| Compound | Space group | Theory | Near-Fermi-level density of states (DOS, window half-width ≈ 0.2 eV) [states/eV per atom] | ⟨vF⟩ [10⁵ m/s] |
|---|---|---|---|---|
| TiZnGa2 | P4/mmm, no. 123 | LDA | 0.293 | 6.544 |